Calculated properties

When the (10-10) surface of NiAs-type NbS [P63/mmc] (8.5 Å film) is calculated with r²SCAN+D3(BJ)-ATM, the electronic DOS in a window of about ±0.2 eV centered on the Fermi energy is 0.551 states/eV per atom.

We ran r2SCAN on Cr2RhN [R3m] and found that its electronic DOS in a window of about ±0.2 eV centered on the Fermi energy is 0.875 states/eV per atom and its average vF is 2.720 10⁵ m/s.

We ran PBEsol on a (100) thin film of CoPt2Ni4 (≈8-Å-thick layer with the outermost Pt substituted by Pd, indices in the ordered crystal's lattice basis) and found that its electronic DOS in a window of about ±0.2 eV centered on the Fermi energy is 1.540 states/eV per atom, its degree of spin polarisation around EF is -74.60 % and its maximum local spin moment is 1.938 Bohr magnetons.

We ran r2SCAN on the (311) face-centered cubic Pd surface (5.8 Å thick) and found that its electronic DOS in a window of about ±0.2 eV centered on the Fermi energy is 2.015 states/eV per atom.

We ran PBEsol on the (010) triclinic Au3GeSb surface [P-1] (18.7 Å thick) (remark: doubtful) and found that its electronic DOS in a window of about ±0.2 eV centered on the Fermi energy is 0.376 states/eV per atom.

When Co4Ga3Al [P4/mmm] is calculated with rMS-RPBEl, the electronic DOS in a window of about ±0.2 eV centered on the Fermi energy is 0.545 states/eV per atom.

We ran r²SCAN+SOC on the (110) tetragonal Ta5VMo4 surface [P4/mmm] (6.8 Å thick) and found that its electronic DOS in a window of about ±0.2 eV centered on the Fermi energy is 1.029 states/eV per atom.

When the (110) tetragonal Nb3Ag2 surface [I4/mmm] (4.7 Å thick) is calculated with WC, the electronic DOS in a window of about ±0.2 eV centered on the Fermi energy is 0.886 states/eV per atom.

When tetragonal CaLaZn [I4mm] is calculated with HSE06, the electronic DOS in a window of about ±0.2 eV centered on the Fermi energy is 0.787 states/eV per atom and the average vF is 3.175 10⁵ m/s.

When the (10-10) hexagonal Mg3La3Au2In surface [P-62m] (19.6 Å thick) is calculated with r2SCAN, the electronic DOS in a window of about ±0.2 eV centered on the Fermi energy is 0.745 states/eV per atom.

We ran HSE06 on the (110) cubic Ba2ZnIn surface [Fm-3m] (14.5 Å thick) and found that its electronic DOS in a window of about ±0.2 eV centered on the Fermi energy is 0.795 states/eV per atom.

We ran rev-vdW-DF2 on the (001) orthorhombic ordered HfTa0.5Nb0.5Ge surface [Immm] (7.3 Å thick) and found that its electronic DOS in a window of about ±0.2 eV centered on the Fermi energy is 0.605 states/eV per atom.

When tetragonal Ta2MoGa2 [P4/mbm] is calculated with PBEsol, the electronic DOS in a window of about ±0.2 eV centered on the Fermi energy is 0.288 states/eV per atom, the G_Hill is 100.9 GPa, the Young's modulus (Voigt–Reuss–Hill average) is 260.9 GPa, the single-crystal elastic constant C11 is 293.9 GPa, the single-crystal elastic constant C12 is 205.0 GPa and the single-crystal elastic constant C13 is 147.1 GPa.

We ran PBEsol on the (100) orthorhombic Ti2BN surface [Cmcm] (7.8 Å thick) and found that its electronic DOS in a window of about ±0.2 eV centered on the Fermi energy is 0.540 states/eV per atom.

We ran HSE03 on the (001) monoclinic Au6Ag2Zn3 surface [C2/m] (10.3 Å thick) and found that its electronic DOS in a window of about ±0.2 eV centered on the Fermi energy is 0.246 states/eV per atom.

We ran r²SCAN+SOC on the (100) tetragonal RhCu2In surface [I-4m2] (3.9 Å thick) and found that its electronic DOS in a window of about ±0.2 eV centered on the Fermi energy is 0.526 states/eV per atom.

We ran r2SCAN on a (11-20) thin film of SrMgZn2Ge2 (≈9-Å-thick layer with the outermost Zn substituted by Ag, indices in the ordered crystal's lattice basis) and found that its electronic DOS in a window of about ±0.2 eV centered on the Fermi energy is 0.426 states/eV per atom.

We ran HSE06 on the (001) surface of Hf3CoGe2 [Pnma] (15.4 Å film) and found that its electronic DOS in a window of about ±0.2 eV centered on the Fermi energy is 0.477 states/eV per atom.

When a (001) film of HfNb2Ge (about 8 Å thick (on the ordered crystal's own axes)) is calculated with r2SCAN, the electronic DOS in a window of about ±0.2 eV centered on the Fermi energy is 0.888 states/eV per atom.

When MgZnBi [C2/m] is calculated with HSE06+D3(BJ), the electronic DOS in a window of about ±0.2 eV centered on the Fermi energy is 0.171 states/eV per atom.

We ran HSE06 on the (100) monoclinic Ni3GeSi2 surface [P21/m] (11.4 Å thick) and found that its electronic DOS in a window of about ±0.2 eV centered on the Fermi energy is 0.251 states/eV per atom.

When orthorhombic ScZr7 [Immm] is calculated with PBEsol, the electronic DOS in a window of about ±0.2 eV centered on the Fermi energy is 0.796 states/eV per atom, the G_Hill is 43.00 GPa, the Young's modulus (Voigt–Reuss–Hill average) is 111.1 GPa, the ν (Hill average) is 0.292, the polycrystalline longitudinal sound velocity is 4.818 km/s and the shear sound speed (polycrystalline) is 2.611 km/s.

When MnP-type IrSi is calculated with rVV10, the electronic DOS in a window of about ±0.2 eV centered on the Fermi energy is 0.445 states/eV per atom.

We ran LDA on the (110) cubic InSnBi surface [F-43m] (7.8 Å thick) and found that its electronic DOS in a window of about ±0.2 eV centered on the Fermi energy is 0.365 states/eV per atom.

We ran BEEF-vdW on rhombohedral Fe [R-3m] and found that its electronic DOS in a window of about ±0.2 eV centered on the Fermi energy is 1.439 states/eV per atom and its average vF is 2.883 10⁵ m/s.

We ran HSE06 on a (010) thin film of Ta3Al (≈10-Å-thick layer with the outermost Al substituted by Ga, indices in the ordered crystal's lattice basis) and found that its electronic DOS in a window of about ±0.2 eV centered on the Fermi energy is 0.517 states/eV per atom.

We ran r2SCAN on the (100) monoclinic Fe2Ir surface [C2/m] (8.3 Å thick) and found that its electronic DOS in a window of about ±0.2 eV centered on the Fermi energy is 0.710 states/eV per atom, its degree of spin polarisation around EF is -33.51 % and its maximum local spin moment is 3.179 Bohr magnetons.

When the (010) orthorhombic Au3In2Sb surface [Cmcm] (3.7 Å thick) is calculated with r2SCAN, the electronic DOS in a window of about ±0.2 eV centered on the Fermi energy is 0.504 states/eV per atom.

We ran HISS on tetragonal TaMo2 [P4/mmm] and found that its electronic DOS in a window of about ±0.2 eV centered on the Fermi energy is 0.382 states/eV per atom.

We ran HSE12s+SOC on tetragonal BaAu2GaGe [P4/nmm] and found that its electronic DOS in a window of about ±0.2 eV centered on the Fermi energy is 0.369 states/eV per atom.

When a (110) thin film of NbWMo (~8 Å slab cut parallel to {10-10} of the hexagonal parent structure, with Co occupying the outermost W sites) is calculated with MS-PBEl, the electronic DOS in a window of about ±0.2 eV centered on the Fermi energy is 0.940 states/eV per atom.

When the (100) orthorhombic MgScGa surface [Pnma] (13.0 Å thick) is calculated with PBEsol, the electronic DOS in a window of about ±0.2 eV centered on the Fermi energy is 0.597 states/eV per atom.